DFT results

We ran r²SCAN on the jump of one solute Mo atom into a neighboring Ru vacancy in Ru (P63/mmc) (2.7 Å jump with fractional vector 1, 1, 0) (remark: not checked against measurements) and found that its migration barrier is 1.94 eV.

When a $\mathrm{O_{i}}$ center in titanium mononitride (#225) (energetically preferred site, O with 4 Ti and 4 N neighbors) is calculated with r²SCAN, the partial charge on oxygen from Bader analysis is -1.12 e and the Bader atomic volume of oxygen is 7.1 Å^3.

We ran r²SCAN on a $\mathrm{Ar_{i}}$ center in B-tantala (remark: a lower state may be missing; the spin is unsure; the guest may have taken a host atom's site) and found that its unpaired-spin count for q = +3 is 1 and its μ_Ar in the PAW sphere at defect charge state q = +3 is 0.00 μ_B.

When a W atom (in Cl5W; bonded to 5 Cl, and to 3 Rh of the surface) of reacted WCl6 (split into Cl5W (on Rh) and Cl (on Rh)) on clean (111) surface of rhodium (adsorbed at an areal density of 1.01/nm²) is calculated with r²SCAN on r²SCAN+rVV10 geometries (remark: other products may be lower), the Q$_{Bader}$ of W (ground state) is 1.79 e, the atoms-in-molecules (AIM) charge on W with the core vacancy present and its charge counted is 1.32 e and the Bader electrons gained by the adsorbate upon core-hole creation (overestimates the charge transfer) is 1.25.

When an O atom (bonded to 2 In, 1 Ga and 1 Zn; 2.68 Å from the defect) at interstitial H (charge -1; as a hydroxyl; nearest metals Zn at 2.4 Å, Ga at 2.5 Å, Ga at 2.6 Å, In at 2.8 Å and Ga at 2.8 Å) in amorphous In-Ga-Zn oxide (In:Ga:Zn = 2:1:2) is calculated with r²SCAN (remark: such values missed their lab check; a learned potential made the glass; the structure isn't a minimum in HSE06; it may ionize in a larger cell; metals trap two of the electrons, and in HSE06 such forms are almost never as stable as charge +1; includes a lasting rearrangement of the glass), the nuclear quadrupole coupling constant C_Q of ¹⁷O is -2.73 MHz and the asymmetry parameter η of the electric field gradient tensor is 0.50.

We ran r²SCAN+rVV10 on an unsupported 5-cation-layer (001) slab cleaved from ferroelectric o-HfO$_{2}$ (Pca21) (without surface passivation, polar axis along [001], surfaces designated by the film's polarization as cut) (remark: this method missed its lab check; the film left that phase as it relaxed, and what it became depends on the search) and found that its cation layer 1–2 spacing change vs. bulk (layer 1 at the positive polar face) is 5.2 %, its cation layer 2–3 spacing change vs. bulk (layer 1 at the positive polar face) is 5.2 %, its cation layer 3–4 spacing change vs. bulk (layer 1 at the positive polar face) is 4.2 % and its cation layer 4–5 spacing change vs. bulk (layer 1 at the positive polar face) is 8.4 %.

We ran rev-vdW-DF2 on an ordered monolayer of the phosphonic acid C4H11O3P (R-PO(OH)2 → RPO3H* + ½ H2, R = butyl) on bare Ta(110) (remark: not checked against measurements; a small difference, which magnifies errors) and found that its differential reaction energy per molecule from 3.72 to 4.35 molecules/nm² (negative = favorable) is -3.7 eV.

We ran ωB97M-V//r²SCAN+rVV10 on the reaction Al* + 3 F* + SiI4(g) → Al vacancy + AlF2I(g) + SiFI3(g) at a top Al atom (originally bonded to 3 F and 3 O) on fluorinated α-Al$_{2}$O$_{3}$ (0001) surface with an F coverage of 10.2 nm⁻² (surface: rebuilt, cell area: 1.37 nm²) (remark: r2SCAN+rVV10 missed its lab check on which materials etch; the starting site has a lower form; the surface has many rebuilt forms, and lower ones may exist) and found that its overall reaction energy per removed atom is 4.33 eV.

When the reaction SiH2Cl2(g) → SiHCl2* + H* (dissociative adsorption; SiHCl2 goes to the Ge atom and H to the Si atom) at neighbouring atoms of two dimers in one row (bare Si and bare Ge) on 2×1-reconstructed clean Si(001) (surface cell area 2.36 nm²) is calculated with HSE06-D3(BJ)//r²SCAN+rVV10 (remark: r2SCAN+rVV10 missed its lab check on barriers; the path was followed in a higher electronic state), the activation energy with respect to the adsorbed reactant is 0.47 eV, the ΔE$_{TS}$ with reactants at infinite separation as reference is -0.14 eV, the activation energy of the reverse reaction is 1.92 eV and the overall reaction barrier, maximum energy rise from any state to a subsequent state is 0.47 eV.

We ran PBE0-D3(BJ)/SMD//B3LYP-D4 with no outer waters and a literature proton hydration energy on the aqueous equilibrium [Cu(C3H4N2)(H2O)5]²⁺ ⇌ [Cu(C3H4N2)(OH)(H2O)3]⁺ + H2O + H⁺ (ligand, in any protonation state: pyrazole) (remark: the same calculation in ωB97M-V/SMD missed its lab check; the method's mean absolute error on like measurements is 4.1 log units) and found that its −log K$_{a}$ at 25 °C is 6.2.

We ran optB86b-vdW on a vdW bilayer of InSe with zero twist angle and AbbA BccB stacking (ε$_{biaxial}$ = -1%, registry given bottom first, anions in caps) (remark: not checked against measurements; sensitive to the choice of valence shells) and found that its d$_{int}$ (distance between the layers' facing atomic planes) is 3.031 Å.

When Mn at the Σ11 (332)[1-10] symmetric tilt grain boundary in fcc Cu (one solute atom per 1.20 nm²) is calculated with PBEsol (remark: the same calculation in r2SCAN missed its lab check), the segregation energy at the most stable site, relative to a substitutional site in bulk Cu (negative = favorable segregation) is -0.15 eV.

When the OH⁻-induced splitting of the Si–N bond of the water-solvated silicon nitride cluster Si(NHSiH$_{3}$)$_{2}$(OH)-NHSiH$_{3}$ (microsolvated by 3 extra waters, 1 mol/L etchant, associative route) is calculated with r²SCAN-D4/SMD//B3LYP-D4 (remark: this method missed its lab check; the change with temperature is unreliable; ωB97M-V's Si-N barriers are far below those from measured etch rates), the lg(k/s⁻¹) per bond from Eyring theory at 80 °C and c(etchant) = 1 mol/L is 4.2.

We ran r²SCAN+rVV10 on polar orthorhombic (Pca21) Hf0.5Zr0.5O2 with Ge on 3.12% of the cation sites and Ti on 3.12% of the cation sites (stress-free, one quasi-random Hf15Zr15GeTiO64 cell) and found that its mass density is 8.078 g/cm3 and its ω$_{eff}$ of the polar phonons is 295 1/cm.

We ran LAK on r²SCAN geometries on a Zn atom (with a share of the trapped electrons; neighbours O at 1.97, 2.02 and 2.22 Å; nearest metal Ga at 2.44 Å; 2.02 Å from the defect) at an O vacancy holding one H (charge -1; as H on metal; the missing O was bonded to 3 Ga; nearest metals Ga at 1.4 Å, Zn at 2.0 Å, Ga at 2.3 Å, Zn at 3.0 Å and Ga at 3.2 Å) in amorphous 1:2:1 indium-gallium-zinc oxide (remark: such values missed their lab check; a learned potential made the glass; metals trap two of the electrons, and in HSE06 such forms are almost never as stable as charge +1; the sign means little, as η is near 1) and found that its ⁶⁷Zn NMR quadrupolar coupling parameter C_Q is -29.6 MHz and its asymmetry parameter η of the electric field gradient tensor is 0.89.

We ran rev-vdW-DF2 on r²SCAN+rVV10 geometries on an isolated Cu atom on suspended single-layer h-BN containing a V_B, strained 4% biaxially in tension (remark: not checked against measurements; leaving the opening costs more) and found that its penetration barrier through the sheet from the landing site is 0.32 eV.

We ran rev-vdW-DF2 on an adlayer of atomic C on Mo/Si-terminated tetragonal MoSi2(110) (1.25 nm² cell) (remark: not checked against measurements; the surface itself rearranges; lies above a mixture of thinner and denser layers in rev-vdW-DF2; may be far too high, as forms that rebuild the surface were set aside) and found that its ΔE$_{f}$ per adsorbate at 8.0 nm^-2 vs. CH$_{4}$(g) and H$_{2}$(g), mean is 2.49 eV.

We ran r²SCAN ΔSCF on Sb on Y's site in cubic Y2O3 (Ia-3) (charge 0, on the Y site with 6 O at 2.28 Å, atom: O with 1 Sb at 2.14 Å and 3 Y at 2.32 to 2.42 Å, 2.1 Å from the defect) (remark: such values missed their lab check) and found that its O 1s BE shift vs. pristine crystal is 0.36 eV, its O 1s initial-state CLS vs. defect-free bulk is 0.65 eV and its final-state contribution to the O 1s core-level shift relative to the perfect crystal is -0.29 eV.

We ran ωB97M-V/C-PCM//B3LYP-D4 on aqueous hydrolysis of the Si–O bond in the Hf silicate model cluster Si(OH)$_{3}$-OHf(OH)$_{3}$ with the assistance of H$_{3}$PO$_{4}$ (microsolvated by 3 extra waters, 1 mol/L etchant, associative route) (remark: this method missed its lab check; in ωB97M-V/SMD it lies below a neighboring minimum, so is no barrier from that side; includes the metal's uptake of water; the metal may hold too few waters; forms with a further bridge, which can be much lower, were left out) and found that its G(TS3, Si-O breaking) − ΣG(isolated reactants) at 25 °C is -11.9 kJ mol⁻¹.

We ran HSE06 ΔSCF on r²SCAN+rVV10 geometries on a Si atom (in Cl3Si; bonded to 3 Cl, and to O of the surface) of reacted SiCl4 (split into Cl3Si (on O and Zr) and Cl (on Zr)) on pristine (-111) facet of m-ZrO$_{2}$ (adsorbed at an areal density of 0.75/nm²) (remark: its lab check passed, but had no case like this; other products may be lower) and found that its BE(Si 2p3/2) relative to E$_{vac}$ of the surface prior to adsorption (single-line experimental calibration) is 108.91 eV.

We ran HSE06-D3(BJ)//r²SCAN+rVV10 on the reaction O-H* + SiMe3(NMe2) → O-SiMe3* + HNMe2 (first ligand exchange) on dried amorphous SiO2, with strained, exposed Si and 1.4 free OH per nm² (surface cell area 1.45 nm²) (remark: not checked against measurements; a more strongly bound state lies off this path; one patch of a glass that a learned potential made) and found that its E$_{ads}$ before reaction (negative = bound) is -1.10 eV.

We ran RPBE ΔSCF on r²SCAN+rVV10 geometries on a surface W atom (bonded to 10 W, and to C of the adsorbate; level with the adsorbate-free surface's top heavy atom) beside intact adsorbed CO2 on clean (110) surface of tungsten (adsorbed at an areal density of 0.88/nm²) (remark: its lab check passed, but had no case like this; at best metastable, as a reacted form is lower) and found that its binding energy of the W 4f7/2 photoemission line (zero at the Fermi level, calibrated using one measured line) is 31.05 eV and its W 4f7/2 core-level shift with respect to the substrate line is -0.34 eV.

When gaseous SbH2Br (name: bromodihydridoantimony) is calculated with binary-encounter-Bethe (BEB) theory on Hartree-Fock orbitals with an ωB97M-V threshold (remark: not checked against measurements), the peak total electron-impact ionisation cross-section is 9.53 Å² and the electron ionization (EI) cross-section peak energy is 56 eV.

We ran r²SCAN + T-matrix on a $\mathrm{Ga_{C}}$ center in 3C-silicon carbide (#216) (net charge -1 e) (remark: not checked against measurements; the defect's scattering is probably a little low; a weak resonance can come from the cell's size) and found that its resonance frequency for phonon scattering is 5.0 THz.